Simulation summary

We ran RPBE on diffusion of the Al vacancy along the Σ5 (210)[001] symmetric tilt grain boundary in CsCl-type NiAl (remark: not checked against measurements) and found that its segregation energy from the same defect in bulk NiAl (negative if bound) is -0.33 eV.